Calculated properties

GGA-PBEsol gives SrPbMgH6 (P3m1) a ⟨ε∞⟩ of 8.101, a directionally averaged long-wavelength refractive index of 2.846 and a refractive index difference ne − no of 0.044.
SG4 predicts that TlVN2 (Fd-3m, no. 227) (remark: doubtful) has a ⟨ε∞⟩ of 20.61 and a directionally averaged long-wavelength refractive index of 4.540.
r²SCAN predicts that ordered Sc0.6In0.4N (Immm, no. 71) (+3% biaxial strain in the (100) plane) (remark: doubtful) has a ⟨ε∞⟩ of 8.970 and a directionally averaged long-wavelength refractive index of 2.995.
GGA-PBEsol gives RbZn2I5 (C2, no. 5) a ⟨ε∞⟩ of 4.010 and a directionally averaged long-wavelength refractive index of 2.002.
N12 predicts that LiNbPtZn (F-43m, no. 216) (remark: doubtful) has a ⟨ε∞⟩ of 28.35 and a directionally averaged long-wavelength refractive index of 5.325.
EV93 gives Na4SeO5 (I4, no. 79) a ⟨ε∞⟩ of 2.684 and a directionally averaged long-wavelength refractive index of 1.638.
LDA predicts that CdHfN2 (P3m1) (remark: doubtful) has a ⟨ε∞⟩ of 9.110 and a directionally averaged long-wavelength refractive index of 3.018.
GGA-PBEsol gives MgZn5Te6 (P3m1, no. 156) (remark: doubtful) a ⟨ε∞⟩ of 8.498 and a directionally averaged long-wavelength refractive index of 2.915.
GGA-PBEsol gives Hg2Be5S7 (I-4m2, no. 119) (remark: doubtful) a ⟨ε∞⟩ of 7.090 and a directionally averaged long-wavelength refractive index of 2.663.
PBEsol+D3(BJ) predicts that fluorite-type SiO2 has a ⟨ε∞⟩ of 4.367, a directionally averaged long-wavelength refractive index of 2.090 and a refractive index difference ne − no of 0.000. Experiment gives SiO2 (amorphous) a refractive index of 1.458 (visible). Experiment gives SiO2 (quartz, P3121) a size of the birefringence of 0.009 (approximate value). Experiment gives SiO2 (α-quartz, P3121) an electronic permittivity of 2.4.
N12 predicts that MgZnSSe (Pm, no. 6) has a ⟨ε∞⟩ of 5.126 and a directionally averaged long-wavelength refractive index of 2.264.
GGA-PBEsol predicts that Rb2CuAuI6 (I4/mmm) (remark: doubtful) has a ⟨ε∞⟩ of 12.72 and a directionally averaged long-wavelength refractive index of 3.567.